DFT results

Pb substituting for Li in Li3PO4 (P-43n) (1 in 12) was studied in RPBE, where its M_tot per cell equals 1 Bohr magnetons and its maximum spin magnetic moment on a single atom equals 0.159 Bohr magnetons.
The point defect V_Cs[0] in cesium calcium hydride (R-3m) (under -1% of biaxial strain in the (111) plane (on the ordered crystal's own axes), 45-atom cell) was studied in revTPSS (remark: doubtful), where its M_tot per cell equals 0.999 Bohr magnetons.
Within DFT (LDA), Mn substituting for Ti in TiBr3 (R-3) (12.5% Mn) is found to have a M_tot per cell of 11 Bohr magnetons and a maximum spin magnetic moment on a single atom of 4.177 Bohr magnetons.
A neutral Sc vacancy in ScInN2 (P3m1) (under -2% of biaxial strain in the (0001) plane, 36-atom cell) was studied in DFT-r2SCAN (remark: doubtful), where its M_tot per cell equals 3 Bohr magnetons.